Simulation summary

Q: What does transition-state theory on rev-vdW-DF2//r2SCAN+rVV10 (no better than guessing on published processes) give for the initial uptake of HfCl4 after the inhibitor butylphosphonic acid (100 Pa; a layer with a one-molecule gap in each cell wherever it stays) on native copper oxide, modeled as Cu<sub>2</sub>O(100) with 5.6 bridging OH groups per nm², versus amorphous SiO<sub>2</sub> with 4.1 OH groups per nm² (partial pressure of the precursor: 10 Pa) (remark: this method missed its lab check on sticking probabilities; first steps on ideal surfaces, not a film's selectivity; one patch of a glass that a learned potential made; the slab has a lower form; this approach missed its lab check on selectivity; uptake on SiO2 may be too high; uptake on oxidised Cu is rough)?
A: The log10 of the uptake rate on oxidised Cu over that on SiO2 (150 °C) is -18.1, the log10 of the uptake rate on oxidised Cu over that on SiO2 (250 °C) is -15.4 and the log10 of the uptake rate on oxidised Cu over that on SiO2 (350 °C) is -13.5.